* initially bare Cu(110), then modified (added Cl: 8.4 per nm²), recoil ejection of CuCl from the surface, kick along the outward normal to the group CuCl as a whole with ligands that it shared with its neighbours, which has 7 Cu-Cu, 1 Cu-Cl and 2 Cl-Cu bonds to the surface and whose Cu lies 1.82 Å below the highest atom, 0.72 nm² cell at 0 K: r2SCAN meta-GGA (remark: this method missed its lab check on differences between elements' cohesive energies) frozen-atom removal energy (to take neutral CuCl far away with every atom frozen) 4.00 eV
* α-cristobalite SiO2(101) (4.9 F/nm²) with 0.6 HF/nm² added, recoil ejection of OH from the surface, outward momentum normal to the surface imparted to the entire OH moiety, attached via 1 O–Si bond with its O lying 0.61 Å beneath the topmost atom, 1.63 nm² simulation cell, 0 K: HSE06 on r²SCAN geometries (remark: not checked against measurements) frozen-atom removal energy (to take neutral OH far away with every atom frozen) 5.93 eV
* fluorinated monoclinic HfO2(001), with 7.6 bridging F per nm², then modified (added HF: 0.9 per nm²), recoil ejection of HfF3 from the surface, outward normal recoil on the HfF3 moiety as a whole, bridging ligands shared with neighbours included, surface coordination 4 Hf-O/2 F-Hf, Hf 1.74 Å down from the highest atom, 1.06 nm² surface cell, 0 K: HSE06 on r²SCAN geometries (remark: not checked against measurements) frozen-atom removal energy (to take neutral HfF3 far away with every atom frozen) 13.71 eV
* F-bearing amorphous Al2O3, rearranged, recoil ejection of F from the surface, momentum imparted along the outward normal to F lying 1.58 Å below the uppermost atom and held to the surface by 2 F-Al bonds, 1.11 nm² surface cell at 0 K: HSE06 on r²SCAN geometries (remark: not checked against measurements; a learned potential made the glass) frozen-atom removal energy (to take neutral F far away with every atom frozen) 7.42 eV
* monolayer of MoS2, then modified (S replaced by 2 O: 2.9 per nm²), recoil ejection of MoO from the surface, collective outward surface-normal kick of MoO, 1 Mo-S and 3 Mo-O substrate bonds, Mo 1.53 Å below the highest atom, 1.40 nm² cell, 0 K: HSE06 on r²SCAN geometries (remark: not checked against measurements) frozen-atom removal energy (to take neutral MoO far away with every atom frozen) 9.88 eV
* H-terminated Si0.5Ge0.5(100)-(2×1) (one H per dimer atom) after addition of 2.4 HF per nm², recoil ejection of F from the surface, primary knock-on atom F in the topmost position, 1 F–Si bond to the slab, directed along the normal toward vacuum, 1.22 nm² cell, 0 K: r2SCAN meta-GGA (remark: not checked against measurements) frozen-atom removal energy (to take neutral F far away with every atom frozen) 6.70 eV
* initially bare TiN(100) surface with N replaced by 2 O (5.6 per nm²), recoil ejection of Ti from the surface, kick along the outward normal to the Ti atom, which has 1 Ti-N and 4 Ti-O bonds to the surface and is outermost, 0.71 nm² cell at 0 K: PBEsol on r²SCAN geometries (remark: not checked against measurements; the free atom's calculated spin isn't the real one's) frozen-atom removal energy (to take neutral Ti far away with every atom frozen) 16.10 eV
* (100)-oriented aluminum with 12.6 × 10¹⁴ fluorine atoms/cm² added to its bare surface, recoil ejection of F from the surface, outward normal impulse on an outermost fluorine atom bound to the surface via 2 aluminum neighbors, 1.27 nm² simulation cell at 0 K: r²SCAN+rVV10 on r²SCAN geometries (remark: the same calculation in r2SCAN missed its lab check on differences between elements' cohesive energies) frozen-atom removal energy (to take neutral F far away with every atom frozen) 8.00 eV
* (110)-oriented tungsten with 1.2 × 10¹⁴ fluorine atoms/cm² added to its bare surface, recoil ejection of WF from the surface, kick along the outward normal to the group WF as a whole with ligands that it shared with its neighbours, which has 10 W-W and 1 F-W bonds to the surface and whose W lies 1.62 Å below the highest atom, 0.85 nm² cell at 0 K: RPBE on r²SCAN geometries (remark: the same calculation in r2SCAN missed its lab check on differences between elements' cohesive energies) frozen-atom removal energy (to take neutral WF far away with every atom frozen) 9.20 eV
* (10-10)-oriented ruthenium with 13.1 × 10¹⁴ oxygen atoms/cm² added to its bare surface, recoil ejection of RuO from the surface, outward-normal kick to the whole RuO group incl. shared ligands, 8 Ru-Ru, 2 Ru-O and 2 O-Ru bonds to the surface, Ru 1.59 Å below the highest atom, 0.92 nm² cell, 0 K: RPBE on r²SCAN geometries (remark: the same calculation in r2SCAN missed its lab check on differences between elements' cohesive energies) frozen-atom removal energy (to take neutral RuO far away with every atom frozen) 7.54 eV
* bare RuO2(110), recoil ejection of O from the surface, kick along the outward normal to the O atom, which has 2 O-Ru bonds to the surface and is outermost, 1.18 nm² cell at 0 K: PBEsol on r²SCAN geometries (remark: not checked against measurements) frozen-atom removal energy (to take neutral O far away with every atom frozen) 6.23 eV
* bare GaAs(110), recoil ejection of Ga from the surface, kick 25° from the outward normal at a random open azimuth to the Ga atom, which has 3 Ga-As bonds to the surface and lies 0.66 Å below the highest atom, 1.35 nm² cell at 0 K: PBEsol on r²SCAN geometries (remark: not checked against measurements) frozen-atom removal energy (to take neutral Ga far away with every atom frozen) 5.97 eV
* rearranged form of fluorinated wurtzite ZnO(10-10), with F, recoil ejection of Zn from the surface, outward normal recoil of Zn (4 Zn-F, 1 Zn-O surface bonds, depth 1.34 Å below the top atom), cell area 1.34 nm², 0 K: r²SCAN+rVV10 on r²SCAN geometries (remark: not checked against measurements) frozen-atom removal energy (to take neutral Zn far away with every atom frozen) 9.13 eV
* (100)-oriented molybdenum with 1.3 × 10¹⁴ sulfur atoms/cm² added to its bare surface, recoil ejection of Mo from the surface, Mo kicked along the outward surface normal, bonded to the surface by 9 Mo-Mo and 1 Mo-S bonds, 1.42 Å beneath the topmost atom, 0.79 nm² supercell, T = 0 K: r2SCAN meta-GGA (remark: this method missed its lab check on differences between elements' cohesive energies; r2SCAN probably overstates the slab's magnetism) frozen-atom removal energy (to take neutral Mo far away with every atom frozen) 6.60 eV
* rearranged form of bare monoclinic ZrO2(001), recoil ejection of Zr from the surface, kick along the outward normal to the Zr atom, which has 5 Zr-O bonds to the surface and lies 0.92 Å below the highest atom, 1.07 nm² cell at 0 K: HSE06 on r²SCAN geometries (remark: not checked against measurements; the free atom's calculated spin isn't the real one's) frozen-atom removal energy (to take neutral Zr far away with every atom frozen) 22.53 eV
* a-InGaZnO4 dosed with 1.7 HBr per nm², starting from the bare surface, recoil ejection of Br from the surface, primary knock-on atom Br, 0.52 Å deeper than the outermost atom, 1 Br–Ga bond to the slab, directed along the normal toward vacuum, 1.16 nm² cell, 0 K: PBEsol on r²SCAN geometries (remark: not checked against measurements; a learned potential made the glass) frozen-atom removal energy (to take neutral Br far away with every atom frozen) 3.97 eV
* hydrogen-terminated silicon (100)-(2×1) with singly capped dimer atoms and 0.8 × 10¹⁴ cm⁻² of iodine in place of hydrogen, recoil ejection of I from the surface, primary knock-on atom I in the topmost position, 1 I–Si bond to the slab, directed along the normal toward vacuum, 1.18 nm² cell, 0 K: PBEsol on r²SCAN geometries (remark: the same calculation in r2SCAN missed its lab check on differences between elements' cohesive energies) frozen-atom removal energy (to take neutral I far away with every atom frozen) 3.30 eV
* rearranged form of fluorinated β-Ga2O3(010), with terminal F and bridging F, recoil ejection of O from the surface, recoil of an O lying 1.75 Å below the topmost atom (3 O-Ga bonds to the surface) at 25° to the outward normal, random open azimuth, 1.37 nm² supercell at 0 K: r2SCAN meta-GGA (remark: not checked against measurements) frozen-atom removal energy (to take neutral O far away with every atom frozen) 7.98 eV
* amorphous Si2N2O with 1.7 NH2, 3.4 OH and 3.4 NH per nm², recoil ejection of Si(NH2) from the surface, kick along the outward normal to the group Si(NH2) as a whole, which has 2 Si-O and 1 Si-N bonds to the surface and whose Si lies 2.33 Å below the highest atom, 1.18 nm² cell at 0 K: PBEsol on r²SCAN geometries (remark: not checked against measurements; a learned potential made the glass) frozen-atom removal energy (to take neutral Si(NH2) far away with every atom frozen) 14.28 eV
* HCl/Ge(100) at a coverage of 0.8 HCl per nm² (starting from the clean p(2×2) buckled-dimer surface), recoil ejection of GeCl from the surface, whole GeCl group kicked along the outward surface normal, 3 Ge–Ge bonds to the surface, group's Ge atom 2.04 Å below the topmost atom, 1.28 nm² cell, 0 K: PBEsol on r²SCAN geometries (remark: the same calculation in r2SCAN missed its lab check on differences between elements' cohesive energies) frozen-atom removal energy (to take neutral GeCl far away with every atom frozen) 4.77 eV
* Ir(111), with a quarter layer of O in fcc hollows (2×2), recoil ejection of IrO from the surface, kick along the outward normal to the group IrO as a whole with ligands that it shared with its neighbours, which has 9 Ir-Ir and 2 O-Ir bonds to the surface and whose Ir lies 1.22 Å below the highest atom, 1.02 nm² cell at 0 K: r²SCAN+rVV10 on r²SCAN geometries (remark: the same calculation in r2SCAN missed its lab check on differences between elements' cohesive energies) frozen-atom removal energy (to take neutral IrO far away with every atom frozen) 10.54 eV
* bare C54-TiSi2(001), recoil ejection of Si from the surface, kick 25° from the outward normal at a random open azimuth to the Si atom, which has 4 Si-Ti and 3 Si-Si bonds to the surface and is outermost, 1.57 nm² cell at 0 K: r2SCAN meta-GGA (remark: not checked against measurements) frozen-atom removal energy (to take neutral Si far away with every atom frozen) 5.42 eV
* fluorinated bixbyite In2O3(111), with 3.4 bridging F per nm², recoil ejection of O from the surface, kick along the outward normal to the O atom, which has 4 O-In bonds to the surface and lies 1.83 Å below the highest atom, 1.78 nm² cell at 0 K: r2SCAN meta-GGA (remark: not checked against measurements) frozen-atom removal energy (to take neutral O far away with every atom frozen) 6.55 eV
* clean Ag(100), recoil ejection of Ag from the surface, outward normal kick, outermost Ag site with 8 Ag-Ag bonds to the surface, 1.33 nm² surface cell at 0 K: r2SCAN meta-GGA (remark: this method missed its lab check on differences between elements' cohesive energies) frozen-atom removal energy (to take neutral Ag far away with every atom frozen) 3.38 eV